First-principles data

(001) bcc Cr surface, 8.5 Å thick layer
functional: LDA
remark: doubtful: it includes the strain energy of another functional's geometry
surface energy σ: 4.32 J/m^2
experiment: Cr (bcc, Im-3m): mean surface energy 2.2 J/m²

Cd3F2Br2Cl2 (space group Fmmm)
functional: GGA-PBE
remark: doubtful
hole conductivity effective mass (directional harmonic mean): 2.977 m_0

tetragonal CoCr2O4 (space group I41/amd), manganese at the cobalt position (Mn(Co)), 1 of 4 replaced
functional: r²SCAN
substitutional energy: -1.51 eV

cubic RbKZn2F6 (space group Fm-3m)
functional: r2SCAN+D3(BJ)
conduction-band effective mass: 0.45 m_0